Simulation summary

amorphous-phase InGaZnO4, O atom (neighbours Ga at 1.93 Å (which has 4 O), Zn at 1.96 Å (3 O), In at 2.13 Å (5 O), In at 2.48 Å (5 O); 2.03 Å from the defect) at an O vacancy (charge +2; the missing O was bonded to 2 In and 1 Zn; nearest metals In at 1.9 Å, In at 2.3 Å, Zn at 2.4 Å, Ga at 3.4 Å and Ga at 3.5 Å) by HSE06 on r²SCAN geometries (remark: such values missed their lab check; a learned potential made the glass; includes a lasting rearrangement of the glass) => ¹⁷O C_Q -1.01 MHz, η_Q 0.54